Calculated properties

Calculations on Cd4SnGe3As8 (C2) with vdW-DF-cx (remark: doubtful: it includes the strain energy of another functional's geometry) yield an energy of mixing from CdSnAs2 and CdGeAs2 in the I-42d structure of 3.723 meV/atom.